Calculated properties

beta-N4Si3, C at the N position neighboring a N vacancy defect, charge -1, spin 1/2, on the N site with 3 Si at a mean 1.73 Å and the N site with 3 Si at a mean 1.74 Å, about Cs symmetry, nucleus: N with 3 Si at 1.72 to 1.77 Å, 1.77 Å from the atom with the most spin by HSE06 => p-projected spin magnetization within the atom's PAW sphere 0.048 electrons
theta-Al2O3, O vacancy defect, charge -1, spin 1/2, on the O site with 3 Al at a mean 1.79 Å, about Cs symmetry, nucleus: O with 3 Al at 1.75 to 1.87 Å, 5.73 Å from the atom with the most spin by HSE06 => p-projected spin magnetization within the atom's PAW sphere 0.008 electrons